DFT results

Task: estimate the LAK on r2SCAN geometries result for an O atom (bonded to 1 In, 1 Ga and 2 Zn at 1.93 to 2.17 Å) in amorphous InGaZnO4 of low density (4.75 g/cm³) (defect-free, quenched sample 7) (remark: such values missed their lab check; a learned potential made the glass).
Answer: quadrupole coupling C_Q of ¹⁷O 2.59 MHz